molybdenite (molybdenum(IV) sulfide) in P6_3/mmc, C_S-W_Mo associate, 2H polytype, at the measured lattice, charge 0, atom: W with 1 C at 2.02 Å and 5 S at 2.40 to 2.44 Å, part of the defect / PBEsol ΔSCF on r2SCAN geometries (remark: such values missed their lab check, which had only other elements) / W 4f core-level binding energy shift relative to substitutional W on the Mo site in charge state 0: -0.18 eV
amorphous HfO2 between W(110) electrodes with 6.2 more O per nm², W atom (bonded to 1 N at 2.08 Å, 1 O at 2.37 Å and 6 W at 2.65 to 3.23 Å; bonded to the added N; in the electrode's outer plane) at N on O's site (1.3 Å outside the electrode's outer plane) in a stack / r2SCAN ΔSCF (remark: atoms' shifts narrowly missed their lab check; one small model of the interface; the stack has a lower, rebuilt form) / change in the same atom's W 4f binding energy on introducing the defect: -0.01 eV